MoPt (Pmma), (100) surface; r²SCAN; surface formation energy 2.50 J m-2
InBe2Zr2 (P4/mbm, no. 127), (210) slab; r²SCAN; surface formation energy 2.06 J m-2
IrScGe (Pnma, no. 62), (100) slab; r2SCAN+rVV10; surface formation energy 2.08 J m-2
Rh2NdP2 (P4/nmm, no. 129), (102) slab; r²SCAN; surface formation energy 1.21 J m-2
Hf3C2O (C2/m, no. 12), (20-3) slab; r²SCAN; surface formation energy 1.99 J m-2
PN9S (P21/c, no. 14), (120) slab; r2SCAN+rVV10; surface formation energy 0.12 J m-2
AlFe5Mn2 (P4/mmm, no. 123), (112) slab; r²SCAN; surface formation energy 2.21 J m-2
Ni5Na4O10 (P-1, no. 2), (2-21) slab; r2SCAN+U; surface formation energy 0.61 J m-2